Calculated properties

| Compound | Space group | Theory | Mean atomic volume [Å^3/atom] |
|---|---|---|---|
| rhombohedral ordered In0.5Al1.5O3 | R3 | r²SCAN | 9 |